Calculated properties

compound	symmetry	method	theoretical bandgap [eV]
TiTaNb	I4mm	PBEsol+DMFT	0.00
LiBaBi	P63/mmc	revTPSS	0.60